When Cl2LiRb [P4/nmm] (+0.8% strain applied along the [001] axis) is calculated with r²SCAN, the lattice constant a is 4.763 Å, the lattice constant c is 9.233 Å, the density is 2.589 g/cm³, the mean distance to the nearest neighbour is 2.622 Å, the shortest distance from Rb to its first shell of neighbours is 3.307 Å and the longest distance from Rb to its first shell of neighbours is 3.935 Å.
When InLaO3 [P6_3/mmc] (pressurized to 16 GPa) is calculated with r²SCAN, the lattice constant a is 3.729 Å, the lattice constant c is 11.89 Å, the density is 6.998 g/cm³, the mean distance to the nearest neighbour is 2.113 Å, the shortest distance from In to its first shell of neighbours is 2.020 Å and the longest distance from In to its first shell of neighbours is 2.153 Å.
When HfO4Zn2 [C2/m] ((010) in-plane biaxial strain of -0.5%) is calculated with HSE06, the lattice constant a is 11.12 Å, the lattice constant b is 3.269 Å, the lattice constant c is 5.158 Å, the density is 6.906 g/cm³, the mean distance to the nearest neighbour is 1.944 Å and the shortest distance from Zn to its first shell of neighbours is 1.890 Å.
When CuAu-ordered InGaP2 [P-4m2] (+1% uniaxial strain along [001]) is calculated with r²SCAN, the lattice constant a is 3.988 Å, the lattice constant c is 5.770 Å, the density is 4.460 g/cm³, the mean distance to the nearest neighbour is 2.427 Å, the shortest distance from Ga to its first shell of neighbours is 2.392 Å and the longest distance from Ga to its first shell of neighbours is 2.392 Å.
When WC-type NbN [P-6m2] (-3% uniaxial strain along [11-20]) is calculated with r²SCAN, the lattice constant a is 2.952 Å, the lattice constant c is 2.887 Å, the density is 8.319 g/cm³, the mean distance to the nearest neighbour is 2.211 Å, the shortest distance from Nb to its first shell of neighbours is 2.211 Å and the longest distance from Nb to its first shell of neighbours is 2.240 Å. When unstrained NbN (NaCl type, Fm-3m) is measured, the density is 8.4 g/cm³. When unstrained NbN (WC type, P-6m2) is measured, a = 2.95, c = 2.772 Å (N-deficient, NbN0.80-NbN0.90).
We ran r2SCAN+D3(BJ) on S2Te [C2] ((100) in-plane biaxial strain of +1.2%) (remark: doubtful: two programs disagree under rev-vdW-DF2) and found that its lattice constant a is 7.773 Å and its lattice constant b is 4.234 Å.
When CoRuSi3V [R3m] (pressurized to 12 GPa) is calculated with r²SCAN, the lattice constant a is 3.753 Å, the lattice constant c is 19.48 Å, the density is 6.187 g/cm³, the mean distance to the nearest neighbour is 2.281 Å, the shortest distance from Si to its first shell of neighbours is 2.207 Å and the longest distance from Si to its first shell of neighbours is 2.692 Å.
When InNi2Sc [Fm-3m] is calculated with r²SCAN, the lattice constant a is 6.221 Å, the density is 7.645 g/cm³ and the mean distance to the nearest neighbour is 2.694 Å.
When PtSe2Te2Zr [P3m1] is calculated with r2SCAN+D3(BJ), the lattice constant a is 3.869 Å, the lattice constant c is 11.90 Å, the density is 7.527 g/cm³, the mean distance to the nearest neighbour is 2.678 Å, the shortest distance from Se to its first shell of neighbours is 2.573 Å and the longest distance from Se to its first shell of neighbours is 2.694 Å.
When InAl3P4 [P-4m2] is calculated with r²SCAN, the lattice constant a is 3.941 Å, the lattice constant c is 11.17 Å, the density is 3.061 g/cm³, the mean distance to the nearest neighbour is 2.395 Å, the shortest distance from In to its first shell of neighbours is 2.524 Å and the longest distance from In to its first shell of neighbours is 2.524 Å.
We ran r2SCAN+rVV10 on Ag2WS4 [I-42m] and found that its lattice constant a is 5.911 Å, its lattice constant c is 9.599 Å, its density is 5.227 g/cm³ and its mean distance to the nearest neighbour is 2.318 Å.
We ran HSE06 on Pt2SSe [P-4m2] (-2% strain applied along the [110] axis) and found that its lattice constant a is 3.583 Å, its lattice constant c is 6.228 Å, its density is 10.41 g/cm³, its mean distance to the nearest neighbour is 2.354 Å, its shortest distance from S to its first shell of neighbours is 2.335 Å and its longest distance from S to its first shell of neighbours is 2.335 Å.